Within r2SCAN+rVV10, C₁₃H₁₄BrNO₂S₂ [P1̄, #2] is found to have a me* of 3.80 mₑ.
Within r2SCAN+rVV10, GaSiAsTe [P3m1, #156] is found to have a me* of 0.25 mₑ.
Within DFT (r2SCAN), CaYPuO₆ [P3̄1c, #163] is found to have a me* of 20.00 mₑ.
Within r2SCAN+U, Mn3TiO6 [P1] is found to have a me* of 2.80 mₑ.